Simulation summary

Q: What does r²SCAN give for the (100) surface of TaNb2Al9 (C2/m) (8.6 Å film)?
A: The workfunction is 4.17 eV.

Task: estimate the HSE result for the (11-20) surface of SrRuFeO6 (P312) (10.1 Å film).
Answer: specific surface energy 0.39 J/m²